First-principles data

Task: estimate the revPBE result for D019 Ti3In in P63/mmc (remark: doubtful: it includes the strain energy of another functional's geometry).
Answer: heat of formation -0.11 eV/atom

Q: What does PBEsol give for MgCdCa8Se10 in P3m1?
A: The heat of formation is -1.65 eV/atom.

Q: What does TPSS give for TiHf$_2$NbO$_8$ in Cmm2 (remark: doubtful: it includes the strain energy of another functional's geometry)?
A: The heat of formation is -3.11 eV/atom.

Task: estimate the PBEsol result for Zr$_4$NbN$_5$ in R$\bar{3}$m.
Answer: heat of formation -1.82 eV/atom